Simulation summary

otherwise H-covered diamond(001)-2×1, reaction H(g) + Cl* → HCl(g) (abstraction by a radical) at a surface C atom, a neighbouring C bears H, 1.01 nm² cell by transition-state theory on HSE06-D3(BJ)//r2SCAN+rVV10 (remark: r2SCAN+rVV10 missed its lab check on barriers) → log10 of the gas-surface reaction rate in s⁻¹ per free site at a reactant gas pressure of 1 Torr and 700 °C 4.9, log10 of the gas-surface reaction rate in s⁻¹ per free site at a reactant gas pressure of 1 Torr and 900 °C 5.1, log10 of the gas-surface reaction rate in s⁻¹ per free site at a reactant gas pressure of 1 Torr and 1100 °C 5.2
monoclinic ZrO₂, Ta_{Zr}-Cl_{O}, charge +1, spin 1/2, on the O site with 3 Zr at a mean 2.09 Å, about C1 symmetry, nucleus: Zr with 7 O at 2.05 to 2.26 Å, 3.49 Å from the atom with the most spin by DD-PBE0 on HSE06 geometries (remark: not checked against measurements) → ⁹¹Zr quadrupole coupling constant C_Q -22.0 MHz